First-principles data

Crystal  Space group  System  Method  Remark  Result
amorphous-phase ZrF4  -  reaction Zr* + F* + Ga(NMe2)3(g) → Zr(NMe2)* + GaF(NMe2)2(g) at a top Zr atom (originally bonded to 6 F), simulation cell with a 1.39 nm² cross-section parallel to the surface  RPBE//r²SCAN+rVV10  not checked against measurements; one site of one small amorphous model  reaction energy of the ligand's uptake 0.08 eV
GaN  -  B–Li defect pair (B_Ga–Li_Ga), charge -1, C1 symmetry, local vibrational mode: the 5th highest of 9, in a phonon gap  r2SCAN  its lab check passed, but had no case like this  isotope shift of the harmonic wavenumber (¹⁰B in place of ¹¹B at the defect's B) 4.2 cm-1
hydroxylated alpha-Al2O3 (0001) carrying 15.3 × 10¹⁴ bridging OH/cm²  -  band of the bend of OH bonded to two Al (the 4th highest in wavenumber of 4 such; one mode per cell) at the reacting site before the step Ru(chd)(CO)3 → Ru(chd)(CO)2* + CO (chd = 1,3-cyclohexadiene), cell covering 1.4 square nanometres  PBEsol  not checked against measurements; less sure, as it couples to atoms that were held; rough, from few k-points  infrared intensity (per cell, summed over both in-plane directions) 710 km/mol
GaAl3P4  P-43m  Te on P's site, an ordered alloy, with the pure elements as reservoirs  r²SCAN with HSE06 band edges  not checked against measurements  formation energy with Fermi level in mid gap 0.69 eV; most stable charge with Fermi level in mid gap 1 e
bare GaAs (110) substrate  -  S atom (bonded to 2 H, and to Ga of the surface) of intact adsorbed H2S, coverage = 0.74/nm2  HSE06 ΔSCF on r²SCAN+rVV10 geometries  not checked against measurements  core-level S 2p3/2 binding-energy shift (relative to S bonded to 2 H in gaseous H2S) -1.62 eV
NiSi  Pnma, orthorhombic  Sc diffusion via vacancies, at a Ni lattice site with a paired Ni vacancy, cell axes ordered b < a < c  RPBE on r²SCAN geometries  not checked against measurements; the host rearranges differently round the pair and the lone vacancy; in the lowest pair an atom of Si has filled the Ni vacancy and left its own site empty  solute-vacancy binding energy (positive if they attract) 0.89 eV
amorphous phase of SnO2  -  one Ar atom, at one cell's bottleneck, in a ring of 5 Sn and 5 O atoms, centred 1.1 Å from the nearest atom of the undisturbed glass, closest contact Ar to O 2.54 Å  r²SCAN+rVV10  not checked against measurements; a learned potential made the glass; bonds of the glass change; a lower path may be missing  barrier to permeation (highest point of the easiest path through the glass, relative to the free gas) 4.96 eV; barrier to diffusion (highest point of the easiest path through the glass, relative to the lowest site) 3.10 eV; zero-point correction to the barrier to permeation 0.03 eV
clean InN(0001) surface with indium adatoms in a (2×2) arrangement  -  neutral Sn atom on In's site, cell cross-section 1.30 nm² parallel to the surface  RPBE//r²SCAN+rVV10  r2SCAN+rVV10 missed its lab check; the polar slab has an unscreened field  segregation energy from the fifth atomic layer to an adatom's place (negative if favourable) -0.15 eV; segregation energy from the fifth atomic layer to the top atomic layer (a site that bears an adatom) (negative if favourable) -0.49 eV; segregation energy from the fifth atomic layer to the third atomic layer (negative if favourable) -0.16 eV
ZnO  -  Mg–Li defect pair (Mg_Zn–Li_i), charge +1, Cs symmetry, local vibrational mode: the 4th highest of 5, in a phonon gap  r2SCAN  -  share of the mode's kinetic energy (on an O 1.92 Å from the defect's Li) 0.02; angle of the motion from the c axis (for the defect's Mg) 28 degrees
diffusion of the Ti vacancy along the Σ13 (510)[001] symmetric tilt grain boundary in rock-salt TiN  -  -  PBEsol  not checked against measurements  segregation energy from the same defect in bulk TiN (negative if bound) -0.46 eV
fluorinated Y2O3(111) surface of the bixbyite phase at a F coverage of 3.1 nm⁻²  -  reaction Y(NMe2)* + F* + HNMe2(g) → Y(NMe2)2* + HF(g) at a top Y atom (originally bonded to 3 O and 3 F), simulation cell with a 1.94 nm² cross-section parallel to the surface  RPBE//r²SCAN+rVV10  not checked against measurements; a state may be metastable  reaction energy of the ligand's uptake 2.78 eV
clean Ni(100) slab  -  etch step CH3Cl(g) → CH3 (on 2 Ni) + Cl (on 4 Ni) (CH3Cl breaking its C-Cl bond), simulation cell with a 0.96 nm² cross-section parallel to the surface  r²SCAN+rVV10  -  Cl-C distance at the transition state (a bond that the reaction breaks) 2.24 Å; lower bound on the transition state's imaginary frequency 390 cm-1
argutite (GeO2)  -  Sb–vacancy defect pair (Sb_Ge–V_Ge), most favourable atomic arrangement for each defect charge  HSE06  the supercell may bias an open shell's anisotropy; not checked against measurements  slope of the formation energy with tensile biaxial strain in the (001) plane (charge -2, Fermi level at the valence band top) -331 meV/%; slope of the formation energy with tensile strain under uniaxial stress along [100] (charge -2, Fermi level at the valence band top, minimum over orientations) -102 meV/%; slope of the formation energy with tensile strain under uniaxial stress along [100] (charge -2, Fermi level at the valence band top, maximum over orientations) -80 meV/%
V2N  P-31m, trigonal  Re diffusion via vacancies, substitutional on the V site, paired with a V vacancy, chemical potentials limited by the elemental phases or spontaneous vacancy formation, competing compounds neglected  RPBE on r²SCAN geometries  the same calculation in r2SCAN missed its lab check; diffusion in real samples may be far faster  activation energy of diffusion with equilibrium vacancies (V-rich) 5.36 eV; activation energy of diffusion with equilibrium vacancies (N-rich) 4.09 eV
Ga2O3 (amorphous)  -  O atom (bonded to 3 Ga; 2.64 Å from the defect) at interstitial H (charge +1; as a hydroxyl; nearest metals Ga at 2.3 Å, Ga at 2.3 Å, Ga at 2.5 Å, Ga at 2.5 Å and Ga at 3.1 Å)  r2SCAN  not checked against measurements; a learned potential made the glass; without the cell's charged background, about 0.2 eV higher per unit of positive charge; with the core hole its sign may differ  initial-state O 1s binding-energy shift (relative to its element's mean in the defect-free film) 0.12 eV; initial-state O 1s binding-energy shift (relative to the same atom without the defect) -0.07 eV
monoclinic Hf0.25Zr0.75O2, space group P21/c, doped with barium (3.12% of cation sites) and containing 1.56% compensating oxygen vacancies  -  fully relaxed Zr24Hf7BaO63 supercell, one special quasi-random structure  r²SCAN+rVV10  -  mean Bader charge of Ba 1.54 e; mean Bader charge of Zr 2.68 e; mean Bader charge of Hf 2.72 e; mean Bader charge of O -1.35 e
metathesis reaction CuI + Al(CH3)2Cl → CuCl + Al(CH3)2I in the gas phase  -  -  ωB97X-D3(BJ)  -  Cu-Cl distance (new bond in the first product) 2.08 Å; Cu-Cl Mayer bond order (new bond in the first product) 0.94; Hirshfeld charge on the Cu in the first product 0.42 e; Al-I distance (new bond in the second product) 2.47 Å; Al-I Mayer bond order (new bond in the second product) 1.13; Hirshfeld charge on the Al in the second product 0.53 e
CH4(ads) → CH3(ads) + H(ads) on Si-terminated CoSi2(111) at a CH3 precoverage of 5.4 nm⁻²  -  1.12 nm² of surface per periodic cell  harmonic transition-state theory on rev-vdW-DF2  this method missed its lab check on clean surfaces' barriers; the surface itself rearranges; the layer rearranges into a lower form than its reference  log10 of the backward rate constant in s⁻¹ (300 °C, per site at unit coverages) -3.0
polar orthorhombic (Pca21) HfO2 with Al on 6.25% of the cation sites and Nb on 6.25% of the cation sites  -  (001) film with ε_xx = ε_yy = -2% in the film plane, one Hf28Al2Nb2O64 SQS supercell, homogeneous reversal via space group Pbcm, O atoms traversing the cation planes  LDA  the same calculation in r2SCAN+rVV10 missed its lab check; real films switch at far lower fields  intrinsic coercive field from the path's steepest slope (forward) 17.3 MV/cm; intrinsic coercive field from the path's steepest slope (backward) 14.4 MV/cm
isolated Ni adatom on Ag(111) at an A step (square microfacet)  -  -  r²SCAN+rVV10  functionals disagree on its spin  energy at the step's foot relative to the terrace -0.701 eV
AlN  -  Zn–vacancy defect pair (Zn_Al–V_N), charge -1, spin 1/2, about Cs symmetry, nucleus: Al with 4 N at 1.87 to 1.89 Å, 3.05 Å from the atom with the most spin  HSE06  -  quadrupole coupling eQVzz/h of ²⁷Al 0.71 MHz; field-gradient asymmetry η 0.78; net spin on the atom (in its Voronoi cell) 0.008 electrons; net s spin on the atom (in its PAW sphere) 0.002 electrons; net p spin on the atom (in its PAW sphere) 0.003 electrons; net d spin on the atom (in its PAW sphere) 0.001 electrons
Ruddlesden-Popper Ca4Ti3O10  -  (001) film at +2% biaxial strain, space group Pc, the ideal Ruddlesden-Popper cell's axes a ≤ b  PBEsol  the same calculation in PBEsol on the r2SCAN+rVV10 structure missed its lab check; the Ruddlesden-Popper cell can't hold tilts that may lower it  optical permittivity along a 5.37; optical permittivity along b 5.37; optical permittivity along c 5.34
In-Zn-O in the amorphous phase (In:Zn at. ratio 1:5)  -  O atom (of a hydroxyl; neighbours Zn at 2.01 Å (which has 4 O), Zn at 2.06 Å (4 O), In at 2.17 Å (5 O); H at 0.999 Å; 1.0 Å from the defect) at an O vacancy holding two H (charge +2; as one H on metal and a hydroxyl; the missing O was bonded to 4 Zn; nearest metals Zn at 1.9 Å, Zn at 2.0 Å, Zn at 2.2 Å, Zn at 2.4 Å and Zn at 2.7 Å)  r2SCAN  such values missed their lab check; a learned potential made the glass  quadrupole coupling C_Q of ¹⁷O -4.83 MHz; field-gradient asymmetry η 0.45
layered hexagonal (held flat) AlN with B on 8.33% of the cation sites and Y on 8.33% of the cation sites  -  stress-free, one quasi-random Al40B4Y4N48 cell  HSE06 on r²SCAN+rVV10 geometries  this method missed its lab check  calculated band gap (counting any defect levels) 3.83 eV
bilayer of GaSe-type GaInSe2 (Se-In-Ga-Se from the bottom) on ZrSe2 in AbC BaaB stacking  -  anion positions in capital letters, lowest plane first, strained to remove the lattice mismatch  rev-vdW-DF2 with spin-orbit coupling  not checked against measurements  valence band maximum relative to the vacuum above (at Γ) -5.520 eV; share of the valence band maximum on layer 1 from the bottom 92 %; share of the valence band maximum on layer 2 from the bottom 8 %; conduction band minimum relative to the vacuum above (at M) -5.091 eV; share of the conduction band minimum on layer 1 from the bottom 99 %; share of the conduction band minimum on layer 2 from the bottom 1 %
In-Zn-O in the amorphous phase (In:Zn at. ratio 2:1)  -  H atom (of a hydroxyl; nearest O at 0.972 and 2.11 Å; its O has Zn at 1.90 Å (which has 4 O), Zn at 2.18 Å (5 O), Zn at 2.30 Å (5 O)) at interstitial H (charge -1; as a hydroxyl; nearest metals Zn at 2.4 Å, Zn at 2.7 Å, Zn at 2.7 Å, In at 2.8 Å and In at 2.9 Å)  r2SCAN  such values missed their lab check, which had only other elements; a learned potential made the glass; it may ionize in a larger cell; metals trap two of the electrons, and in HSE06 such forms are almost never as stable as charge +1; includes a lasting rearrangement of the glass  quadrupole coupling C_Q of ²H 0.276 MHz; field-gradient asymmetry η 0.03
the aqueous oxidation of the Ge-Ge bond of GeH3-GeH3 (a cluster model of germanium) by peracetic acid with HF  -  3 further explicit waters, etchant at 1 mol/L, its parts already together, one-step oxidation  ωB97M-V/C-PCM//B3LYP-D4  this method missed its lab check; probably too high, as this functional overestimates saddles with a long O-O bond  Gibbs energy of the transition state relative to the separated reactants (2 Ge-O bonds form, Ge-Ge breaks, O-O breaks and H transfer, 25 °C) 171.4 kJ/mol
bare molybdenum (110) substrate  -  band of the bend of CH bonded to two C and two Mo (mixed with the C-C stretch of CH bonded to two C and Mo; C-C stretch of CH bonded to two C and two Mo; the 2nd highest in wavenumber of 7 such; one mode per cell) at the reacting site after the step RuCp2 → Ru(C5H5)* + C5H5*, cell covering 1.1 square nanometres  r²SCAN+rVV10  not checked against measurements; the product may have lower forms  infrared intensity (per cell, field normal to the surface) 0.0 km/mol
WCl5(ads) on Si-terminated t-WSi2(112) (W precoverage = 18.5 nm⁻²)  -  1.24 nm² of surface per periodic cell  rev-vdW-DF2  an adsorbed state may be short-lived; it may split as it lands; the layer is metastable  shortest bond from adsorbate W to surface W 2.71 Å; shortest bond from adsorbate Cl to surface W 2.44 Å; longest W-Cl bond length within the adsorbate 2.67 Å
quartz (SiO2)  P3_221, trigonal  Mg–Cu defect pair (Mg_Si–Cu_i), charge state +2, total spin 3/2, approximate point group C1  PBEsol on HSE06 geometries  -  net spin on all the Cu atoms 0.64 electrons; net spin on all the Mg atoms 0.00 electrons; net spin on all the O atoms 2.38 electrons; net spin on all the Si atoms -0.02 electrons
Si3N4 on polar Al0.25Ga0.75N surfaces  -  Si atom (bonded to 3 N at 1.64 to 1.69 Å; 2.1 Å from the defect's centre; 1.8 Å into the amorphous Si3N4 from the interface at the metal face (0001) of Al0.25Ga0.75N) at an N vacancy (charge +3; 1.2 Å into the amorphous Si3N4 from the interface at the metal face (0001) of Al0.25Ga0.75N) in a stack  r²SCAN ΔSCF on HSE06 geometries  atoms' shifts narrowly missed their lab check; one small model of the interface; a final state kept from drawing electrons into an empty level; the frozen core made Si's shifts 12% too large in test molecules  core-level Si 2p binding-energy shift (relative to the mean line inside the amorphous Si3N4 without the defect) 1.35 eV
gaseous W(CH3O)2Br3  -  -  ωB97X-D3(BJ)  -  dipole moment 3.44 D